Calculated properties

We ran r²SCAN on InGaS3 (R3m) and found that its magnetic moment is 0.00 μB per atom.
As measured, Rb4(O2)3 (D7_3, I-43d) has a density of 3.53 g/cm³. When Rb4(O2)3 (R3c) is calculated with r²SCAN, the density is 3.72 g/cm³, the energy above competing phases is -7 meV/atom, the cohesive energy is 3.02 eV/atom and the states at Fermi level is 0.48 per eV per atom.
We ran GGA-PBE on UAgP (P6_3/mmc) and found that its largest atomic moment is 2.41 μB, its magnetisation is 0.56 T, its size of the spin polarisation at Fermi level is 52 % and its lead of parallel spins over the best other order is 14 meV per magnetic atom.
We ran r²SCAN+rVV10 on Zn4MnN4F (I-4) and found that its largest atomic moment is 1.64 μB, its magnetisation is 0.20 T and its lead of parallel spins over the best other order is 2 meV per magnetic atom.